Computed values

CoO in R3m by rev-vdW-DF2 (remark: has imaginary modes; open d shells are described poorly without a U) → maximum phonon frequency without LO-TO splitting 536 cm^-1, zero-point vibrational energy (ZPVE) 0.053 eV atom⁻¹, vibrational contribution to the molar entropy at 298 K, per mole of formula units 56.0 J/(mol K)